Task: estimate the DFT-LDA result for tetragonal In4AsP2Sb (#111).
Answer: formation energy from the elements -0.16 eV atom⁻¹

Task: estimate the DFT-LDA result for a 2D form of monoclinic Ga2TeSe (#8) (1-layer-thick film) (remark: doubtful: it includes the strain energy of another functional's geometry).
Answer: formation energy from the elements -0.37 eV atom⁻¹

Task: estimate the PBE+D3(BJ) result for monoclinic HfSnS2Se2 (#6).
Answer: formation energy from the elements -0.93 eV atom⁻¹

Q: What does rev-vdW-DF2 give for a 2D form of monoclinic Hf2S2SeTe (#6) (1-layer-thick film) (remark: doubtful: it includes the strain energy of another functional's geometry)?
A: The formation energy from the elements is -1.37 eV atom⁻¹.

Q: What does DFT (PBEsol) give for orthorhombic Hf2SiGeO8 (#71)?
A: The formation energy from the elements is -2.76 eV atom⁻¹.

Task: estimate the DFT (PBE) result for alpha-cristobalite-like carbon dioxide (remark: doubtful: it includes the strain energy of another functional's geometry).
Answer: formation energy from the elements -0.79 eV atom⁻¹

Task: estimate the revPBE result for triclinic Te4Se5 (#1) (remark: doubtful: it includes the strain energy of another functional's geometry).
Answer: formation energy from the elements 0.02 eV atom⁻¹

Task: estimate the MACE-MPA-0 (machine-learned potential) result for Ni3Au2Ag3Sn4 (P2/m) (remark: doubtful: it relaxed to a cell whose proportions differ from the given one's by over 8%).
Answer: formation energy from the elements -0.03 eV atom⁻¹

Q: What does DFT (PBEsol) give for monoclinic Zr3Ta4C7 (#12)?
A: The formation energy from the elements is -0.81 eV atom⁻¹.

Q: What does revPBE give for monoclinic Si7CGe6 (#8) (remark: doubtful: it includes the strain energy of another functional's geometry)?
A: The formation energy from the elements is 0.15 eV atom⁻¹.

Q: What does DFT (PBE) give for monoclinic RuIr2NiSi8 (#10)?
A: The formation energy from the elements is -0.41 eV atom⁻¹.

Q: What does SevenNet-l3i5 (machine-learned potential) give for tetragonal Mg3SiO5 (#129)?
A: The formation energy from the elements is -2.73 eV atom⁻¹.

Task: estimate the DFT (PBEsol) result for MoPt (Pmma).
Answer: formation energy from the elements -0.35 eV atom⁻¹

Task: estimate the r2SCAN meta-GGA result for monoclinic GaAl2N3 (#8) (remark: doubtful: it includes the strain energy of another functional's geometry).
Answer: formation energy from the elements -1.35 eV atom⁻¹

Q: What does DFT (PBE) give for orthorhombic NaLiTa2O6 (#65) (remark: doubtful: it includes the strain energy of another functional's geometry)?
A: The formation energy from the elements is -2.71 eV atom⁻¹.

Q: What does DFT (PBEsol) give for monoclinic GaAlAsSb (#6)?
A: The formation energy from the elements is -0.22 eV atom⁻¹.

Task: estimate the PET-OMat-S+D3(BJ) (machine-learned potential) result for tetragonal AlIn2GaAs4 (#111).
Answer: formation energy from the elements -0.24 eV atom⁻¹

Task: estimate the PBEsol+D3(BJ) result for orthorhombic KCuS2 (#63) (remark: doubtful: it includes the strain energy of another functional's geometry).
Answer: formation energy from the elements -0.56 eV atom⁻¹

Q: What does PBEsol+D3(BJ) give for ilmenite-type zinc tin trioxide (remark: doubtful: it includes the strain energy of another functional's geometry)?
A: The formation energy from the elements is -1.65 eV atom⁻¹.

Task: estimate the PET-OMAD-S (machine-learned potential) result for hexagonal Al4P2S3 (#187).
Answer: formation energy from the elements -0.53 eV atom⁻¹

Q: What does DFT (PBEsol) give for SrHfRu4Si4 (C2/m)?
A: The formation energy from the elements is -0.67 eV atom⁻¹.

Q: What does DFT (PBEsol) give for B2 nickel monoaluminide?
A: The formation energy from the elements is -0.67 eV atom⁻¹.
When NiAl (Pm-3m) is measured, the formation enthalpy is -28.3 kcal/mol (CsCl type, 298 K).

Task: estimate the MACE-MPA-0 (machine-learned potential) result for orthorhombic SrPbSiGeO6 (#47).
Answer: formation energy from the elements -2.14 eV atom⁻¹

Q: What does PBE+D2 give for MgZn3Si4N8 (P1) (remark: doubtful: it includes the strain energy of another functional's geometry)?
A: The formation energy from the elements is -1.00 eV atom⁻¹.

Q: What does DFT (PBE) give for monoclinic Pd4GeSi3 (#6)?
A: The formation energy from the elements is -0.51 eV atom⁻¹.

Q: What does MACE-MPA-0 (machine-learned potential) give for ScGa3O6 (R3)?
A: The formation energy from the elements is -2.38 eV atom⁻¹.

Task: estimate the DFT (PBE) result for Zr3Ti4NbN8 (Pm).
Answer: formation energy from the elements -1.62 eV atom⁻¹

Task: estimate the BLYP result for monoclinic CoNiCu2 (#8) (remark: doubtful: it includes the strain energy of another functional's geometry).
Answer: formation energy from the elements 0.10 eV atom⁻¹

Q: What does DFT (PBE) give for OsRhAl2 (Fm-3m) (remark: doubtful: it includes the strain energy of another functional's geometry)?
A: The formation energy from the elements is -0.74 eV atom⁻¹.

Q: What does SevenNet-l3i5+D3(BJ) (machine-learned potential) give for β-quartz GeO2 (P6222)?
A: The formation energy from the elements is -1.57 eV atom⁻¹.
As measured, GeO2 (quartz type, P3121) has a formation enthalpy of -131.7 kcal/mol.

Task: estimate the PET-OMat-S (machine-learned potential) result for orthorhombic CoNiAs2 (#51).
Answer: formation energy from the elements -0.27 eV atom⁻¹

Task: estimate the r2SCAN meta-GGA result for tetragonal SrAuSi3 (#107).
Answer: formation energy from the elements -0.37 eV atom⁻¹